DFT results

| compound | case | method | remark | absolute IR intensity A per cell (E-field perpendicular to the surface) [km/mol] |
|---|---|---|---|---|
| hydroxylated α-cristobalite SiO2(101) (single silanols, 4.9 OH/nm²) | band of the bend of OH bonded to Si (the lower in wavenumber of 2 such; one mode per cell) at the reacting site after the step Zn-O-H* + Hf(NMe2)4 → Zn-O-Hf(NMe2)3* + HNMe2 (earlier: ZnMe2 binds at O-H and loses Me as CH4, then H2O replaces the grafted group's Me with OH, releasing CH4), 1.6 nm² supercell | rev-vdW-DF2 | not checked against measurements; the product may have lower forms | 7.5 |